DFT results

r²SCAN run on Ca₂PdGa₃ [Cm, No. 8] finished: stiffness coefficient c46 = 10.6 GPa
r²SCAN run on Ce₂Mg₁₇Ru₄ [I-42m, No. 121] finished: stiffness coefficient c11 = 113 GPa, stiffness coefficient c12 = 34.7 GPa, stiffness coefficient c13 = 28.4 GPa, stiffness coefficient c33 = 99.2 GPa, stiffness coefficient c44 = 31.6 GPa, stiffness coefficient c66 = 33.2 GPa
r2SCAN+rVV10 run on C₆H₃B₃F₉K₃ [P-1, No. 2] finished: stiffness coefficient c11 = 33.7 GPa, stiffness coefficient c12 = 16.4 GPa, stiffness coefficient c13 = 22.5 GPa, stiffness coefficient c22 = 36.5 GPa, stiffness coefficient c23 = 14.5 GPa, stiffness coefficient c33 = 32.3 GPa
r²SCAN run on LaMgGa₂Al₂ [P-3m1, No. 164] finished: stiffness coefficient c11 = 109 GPa, stiffness coefficient c12 = 68.6 GPa, stiffness coefficient c13 = 34.7 GPa, stiffness coefficient c33 = 123 GPa, stiffness coefficient c44 = 56.3 GPa, stiffness coefficient c14 = -14.5 GPa
r²SCAN run on Mn3Pd20P6 [Fm-3m] finished: stiffness coefficient c11 = 234 GPa, stiffness coefficient c12 = 136 GPa, stiffness coefficient c44 = 36.2 GPa
r²SCAN run on SrBiCuOSe₂ [P2₁/m, No. 11] finished: stiffness coefficient c11 = 96.5 GPa, stiffness coefficient c12 = 36.3 GPa, stiffness coefficient c13 = 33.5 GPa, stiffness coefficient c22 = 105 GPa, stiffness coefficient c23 = 32.1 GPa, stiffness coefficient c33 = 68.2 GPa
r²SCAN run on BaTeF6 [Fdd2] finished: stiffness coefficient c44 = 17.9 GPa, stiffness coefficient c55 = 20.5 GPa, stiffness coefficient c66 = 11.2 GPa
r²SCAN run on Mg₃PdPt₂Ga₃ [P-62m, No. 189] finished: stiffness coefficient c11 = 188 GPa, stiffness coefficient c12 = 95.2 GPa, stiffness coefficient c13 = 93.4 GPa, stiffness coefficient c33 = 85.6 GPa, stiffness coefficient c44 = 58.5 GPa
r²SCAN run on Mg₄Rh₂PtAu [R-3m, No. 166] finished: stiffness coefficient c11 = 224 GPa, stiffness coefficient c12 = 81.2 GPa, stiffness coefficient c13 = 69.1 GPa, stiffness coefficient c33 = 236 GPa, stiffness coefficient c44 = 59.0 GPa, stiffness coefficient c14 = -16.2 GPa
r2SCAN+rVV10 run on HgGaCl3 [P21] finished: stiffness coefficient c46 = -4.0 GPa
r2SCAN+rVV10 run on C₁₀H₁₀O₂ [P-1, No. 2] finished: stiffness coefficient c24 = 1.3 GPa, stiffness coefficient c25 = -0.5 GPa, stiffness coefficient c26 = -1.2 GPa, stiffness coefficient c34 = -5.6 GPa, stiffness coefficient c35 = -1.7 GPa, stiffness coefficient c36 = 1.4 GPa
r²SCAN run on CaZrO₃ [Cmcm, No. 63] finished: stiffness coefficient c11 = 381 GPa, stiffness coefficient c12 = 59.1 GPa, stiffness coefficient c13 = 47.3 GPa, stiffness coefficient c22 = 222 GPa, stiffness coefficient c23 = 112 GPa, stiffness coefficient c33 = 301 GPa
r²SCAN run on antiperovskite Pr₃AlC finished: stiffness coefficient c11 = 127 GPa, stiffness coefficient c12 = 33.2 GPa, stiffness coefficient c44 = 43.6 GPa
r²SCAN run on Ca₂SnN [Cmcm, No. 63] finished: stiffness coefficient c44 = 48.9 GPa, stiffness coefficient c55 = 36.8 GPa, stiffness coefficient c66 = 23.1 GPa
r2SCAN+U+rVV10 run on MnPO₃F·2H₂O [P-1, No. 2] finished: stiffness coefficient c24 = 0.5 GPa, stiffness coefficient c25 = -4.4 GPa, stiffness coefficient c26 = -4.4 GPa, stiffness coefficient c34 = 8.6 GPa, stiffness coefficient c35 = -3.9 GPa, stiffness coefficient c36 = 5.9 GPa
r²SCAN run on Y₃Zn [Immm, No. 71] finished: stiffness coefficient c11 = 89.7 GPa, stiffness coefficient c12 = 23.5 GPa, stiffness coefficient c13 = 35.8 GPa, stiffness coefficient c22 = 91.3 GPa, stiffness coefficient c23 = 18.1 GPa, stiffness coefficient c33 = 98.9 GPa